{"formula": "copper (111) (clean starting surface, added oxygen coverage 9.1 nm⁻²)", "case": "recoil ejection of O from the surface, T = 0 K, cell area A = 0.66 nm², outward recoil ⊥ surface, O bound to 4 substrate Cu atoms, height −1.45 Å relative to the topmost atom", "xc": "r2SCAN", "mean length of its O-Cu bonds to the surface (before the kick) [Å]": 1.97, "Bader charge of the kicked O (before the kick) [e]": -1.05, "mean Bader charge of the Cu bonded to it (before the kick) [e]": 0.47}